Simulation summary

We ran r²SCAN+rVV10 on Ba2Sc2Sb2P (I4/mmm) and found that its D(EF) with spin-orbit interaction is 0.81 per eV per atom.
We ran DFT (r2SCAN) on U2CuSb4 (P-4m2) and found that its D(EF) with spin-orbit interaction is 0.60 per eV per atom.